Calculated properties

We ran r2SCAN+rVV10 on Cd<sub>6</sub>ZnSb<sub>2</sub>Te<sub>4</sub> (C2/c) and found that its magnetic moment is 0.00 μB per atom.
We ran PBEsol on ErRh3Be2 (Imma) (remark: 4f moments left out) and found that its magnetic moment is 0.00 μB per atom.
When SnTa<sub>2</sub>O<sub>6</sub> (C2) is calculated with r²SCAN, the magnetic moment is 0.00 μB per atom.
We ran r2SCANh on La<sub>8</sub>Ga<sub>16</sub>O<sub>35</sub>S (Cm) and found that its magnetic moment is 0.00 μB per atom.
We ran r²SCAN on NiFe<sub>2</sub>AsTe<sub>2</sub> (Pm) and found that its magnetic moment is 0.11 μB per atom.
When Hf<sub>2</sub>Zr<sub>3</sub>Ge<sub>5</sub> (I4/mmm) is calculated with r²SCAN, the magnetic moment is 0.00 μB per atom.
We ran r²SCAN on BaSrCa5Bi2SiO6 (Fmm2) and found that its magnetic moment is 0.00 μB per atom.
We ran r²SCAN on Sc2Zr2Al4C7 (P-3m1) and found that its magnetic moment is 0.00 μB per atom.
We ran r²SCAN on GaNb<sub>3</sub>O<sub>6</sub> (P6<sub>3</sub>/mcm) and found that its magnetic moment is 0.00 μB per atom.
We ran r²SCAN on LuPuO4 (R-3m) and found that its magnetic moment is 0.50 μB per atom.
When Sr<sub>8</sub>Fe<sub>7</sub>WO<sub>24</sub> (Pm-3m) is calculated with r2SCAN+U, the magnetic moment is 0.75 μB per atom.
When Sr3GeS (Pnma) is calculated with r²SCAN, the magnetic moment is 0.00 μB per atom.
When CrSi2-type NbGe<sub>2</sub> is calculated with PBEsol, the magnetic moment is 0.00 μB per atom.
We ran r²SCAN on AlTi<sub>2</sub>O<sub>5</sub>F (I4/m) and found that its magnetic moment is 0.00 μB per atom.
We ran r²SCAN on YAc8Sc7O24 (P-1) and found that its magnetic moment is 0.00 μB per atom.
We ran r2SCAN+rVV10 on Ba<sub>5</sub>Sc<sub>2</sub>NbO<sub>9</sub>Br<sub>2</sub> (P4mm) (remark: the magnetic order is undecided) and found that its magnetic moment is 0.05 μB per atom.